Q: What does the study of a defect (r2SCAN+rVV10, against HSE06's band edges) give for a substitutional aluminum impurity at the zirconium site (Al<sub>Zr</sub>) in 1T-zirconium disulfide?
A: The ΔE<sub>f</sub> of the defect at midgap under optimal growth conditions for its formation is 1.07 eV.

Task: estimate the PBEsol result for AlGeO3 (P-31m).
Answer: theoretical smallest direct gap 3.27 eV

Task: estimate the r2SCAN+rVV10 result for MgSi<sub>2</sub>O<sub>5</sub> (P-1, triclinic).
Answer: V/N 9.1 A^3/atom

Task: estimate the r²SCAN result for Lu<sub>3</sub>Si<sub>4</sub> (Immm, orthorhombic) (elements: metals) (remark: another defect is cheaper).
Answer: formation energy of the most stable exchange antisite pair 4.56 eV